Simulation summary

According to r²SCAN, the (101) surface of barium hydroxide bromide (Ba(OH)Br) (space group Pnma, #62) (outermost layer Br, subsurface H, from the bulk band edges) has an electron affinity of 1.28 eV.
According to HSE, the (01-18) surface of HgCdSeS (space group R3m) (ending in HgCdSeS over HgCdSeS, from the bulk band edges) has an electron affinity of 5.13 eV.
According to HSE, Ta2Ba3O8 (0001) (space group R-3m, #166) (outermost layer Ba, subsurface 3 O, from the bulk band edges) has an electron affinity of -0.62 eV.
According to HSE, ZrAl2Er2Ba5O13 (0001) (space group P63/mmc, #194) (outermost layer Al, subsurface 3 O, from the bulk band edges) (remark: 4f levels left out) has an electron affinity of 1.58 eV.
At the HSE level, C10H8Br4CdN2 (11-2) (space group P21/c, #14) (outermost layer Br (out of HBr2), subsurface C3H3Br (out of C5H4Br), C2NH2 (out of C3NH2), CdC3H2Br (out of CdC4H2Br2), C2NH (out of C3NH2), C5H3Br (out of C5H4Br) and N, from the bulk band edges) shows an electron affinity of 2.72 eV.
According to r²SCAN, 6H-Ru2InBa3O9 (0001) (outermost layer a half-occupied layer of In, subsurface 3 O, from the bulk band edges) has an electron affinity of 4.30 eV.
According to r²SCAN, the (101) surface of ZnBeO2 (space group I-42d) (ending in half a plane of O over Zn, from the bulk band edges) has an electron affinity of 2.71 eV.
According to r²SCAN, the (100) surface of dimagnesium titanate (Mg2TiO4) (space group P4122, #91) (outermost layer a half-occupied layer of O, subsurface Mg3TiO4, 2 O and 2 Ti, from the bulk band edges) has an electron affinity of 3.29 eV.
According to r2SCAN+rVV10, AgP15 (1-11) (space group P-1, #2) (outermost layer 3 P, subsurface 3 P and 3 P, from the bulk band edges) has an electron affinity of 4.18 eV.
At the HSE level, Ni3Mg2O8 (100) (space group C2/m, #12) (outermost layer Mg, subsurface 4 O, from the bulk band edges) shows an electron affinity of 7.44 eV.
According to HSE, the (20-1) surface of Ba2Cu(PO4)2 (space group C2/m) (ending in Ba over O, from the bulk band edges) has an electron affinity of 1.55 eV.
At the HSE level, InLaF6 (210) (space group Fm-3m, #225) (outermost layer F, subsurface F and LaInF2, from the bulk band edges) shows an electron affinity of 2.38 eV.
At the r²SCAN level, the (10-10) surface of dimagnesium silicate (Mg2SiO4) (space group P-3m1, #164) (outermost layer O, subsurface 2 Mg, from the bulk band edges) shows an electron affinity of 0.43 eV.
At the r²SCAN level, juangodoyite Na2CuC2O6 (100) (outermost layer NaO, subsurface O, from the bulk band edges) shows an electron affinity of 4.30 eV.
According to r²SCAN, BaCuPO4F (001) (space group P212121, #19) (outermost layer BaO, subsurface O, from the bulk band edges) has an electron affinity of 3.31 eV.
According to r2SCAN+rVV10, the (010) surface of K3AsS4 (space group Pnma) (ending in K over S, from the bulk band edges) has an electron affinity of 1.70 eV.
According to HSE, InSm3S6 (100) (space group Pnnm, #58) (outermost layer a half-occupied layer of S, subsurface S, from the bulk band edges) (remark: 4f levels left out) has an electron affinity of 4.63 eV.
At the r2SCAN+rVV10 level, HgMg2Se3 (33-1) (space group Cc, #9) (outermost layer HgMg2Se3, subsurface HgMg2Se3, from the bulk band edges) shows an electron affinity of 4.47 eV.
According to HSE, BiGeTe3 (10-12) (space group P-31m, #162) (outermost layer Te, subsurface Te, BiGe, Te and Te, from the bulk band edges) has an electron affinity of 4.38 eV.
At the r²SCAN level, AlGaP2 (100) (space group P-4m2, #115) (outermost layer AlP, subsurface GaP, from the bulk band edges) shows an electron affinity of 3.77 eV.
In the lab, V2O5 (Pmmn) shows an electron affinity of 6.46 eV. At the r2SCAN+rVV10 level, the (311) surface of vanadia (V2O5) (space group C2/m, #12) (outermost layer a half-occupied layer of O, subsurface V, a half-occupied layer of O and O, from the bulk band edges) shows an electron affinity of 6.62 eV.
At the r²SCAN level, Cd2Si2AsP3 (100) (space group C2, #5) (outermost layer a half-occupied layer of P, subsurface CdSi, from the bulk band edges) shows an electron affinity of 4.22 eV.
According to HSE, Al2Ca5Si3O14 (10-1) (space group C2/c, #15) (outermost layer Si, subsurface CaO, from the bulk band edges) has an electron affinity of -0.12 eV.
At the r2SCAN+U level, NiCaP2O7 (001) (space group P-1, #2) (outermost layer 2 O, subsurface O, from the bulk band edges) shows an electron affinity of 3.42 eV.